Calculated properties

With r²SCAN, we obtain for B27 FeB a size of the spin polarisation at Fermi level of 46 %.
With r²SCAN, we obtain for ScCo3B2 (P6/mmm) a size of the spin polarisation at Fermi level of 5 % and a lead of parallel spins over the best other order of -7 meV per magnetic atom.
With r²SCAN, we obtain for Fe3Ge8Te8 (Cm) a size of the spin polarisation at Fermi level of 11 %.
Calculations on EuCo2As2 (I4/mmm) with r²SCAN (remark: the magnetic order is undecided) yield a size of the spin polarisation at Fermi level of 27 % and a lead of parallel spins over the best other order of 3 meV per magnetic atom.
With r²SCAN, we obtain for MnRuAs (Ima2) a size of the spin polarisation at Fermi level of 37 % and a lead of parallel spins over the best other order of 40 meV per magnetic atom.
Calculations on orthorhombic CaFeO3 with r²SCAN (remark: the magnetic order is undecided) yield a size of the spin polarisation at Fermi level of 3 %.
Calculations on CrCoP (Pnma) with r²SCAN yield a size of the spin polarisation at Fermi level of 0.0 %.
Calculations on Mn4NBr5 (P-3m1) with r2SCAN+U+rVV10 (remark: the magnetic order is undecided) yield a size of the spin polarisation at Fermi level of 100 % and a lead of parallel spins over the best other order of -140 meV per magnetic atom.
Calculations on Ti5Si3 (I4/mcm) with r²SCAN yield a size of the spin polarisation at Fermi level of 0.0 %.
With r²SCAN, we obtain for Ti2Cr2AlC3 (P63/mmc) a size of the spin polarisation at Fermi level of 0.0 %.
Calculations on La2CeAs3 (P-3m1) with r²SCAN yield a size of the spin polarisation at Fermi level of 0.0 %.
With r²SCAN, we obtain for L21 GdAu2In a size of the spin polarisation at Fermi level of 26 %.
Calculations on BaRhO3 (Pm-3m) with r²SCAN yield a size of the spin polarisation at Fermi level of 75 % and a lead of parallel spins over the best other order of 11 meV per magnetic atom.
Calculations on La4Co3O10 (Fmm2) with r2SCAN+U yield a size of the spin polarisation at Fermi level of 100 %.
With r²SCAN, we obtain for LiCeBi2 (P4/nmm) a size of the spin polarisation at Fermi level of 54 %.
Calculations on Ta7Fe3B8 (P6/mmm) with GGA-PBE yield a size of the spin polarisation at Fermi level of 7 %.
With r²SCAN, we obtain for Sc2Co (I4/mcm) a size of the spin polarisation at Fermi level of 0.0 %.
Calculations on Heusler GdPd2In with r²SCAN yield a size of the spin polarisation at Fermi level of 0.0 %.
With r²SCAN, we obtain for Fe2MnAl (I4/mmm) a size of the spin polarisation at Fermi level of 0.0 %.
Calculations on LaCoSb2 (P4/nmm) with r²SCAN (remark: the magnetic order is undecided) yield a size of the spin polarisation at Fermi level of 0.0 %.
With r²SCAN, we obtain for UVB4 (Cmmm) a size of the spin polarisation at Fermi level of 0.0 %.
With r2SCAN+U, we obtain for MnRuO4 (I41md) (remark: the magnetic order is undecided) a size of the spin polarisation at Fermi level of 0.0 %.
With r2SCAN+rVV10, we obtain for UPdSb (P63/mmc) a size of the spin polarisation at Fermi level of 96 %.
With r²SCAN, we obtain for Ba2LaMg3 (P63/mmc) a size of the spin polarisation at Fermi level of 25 %.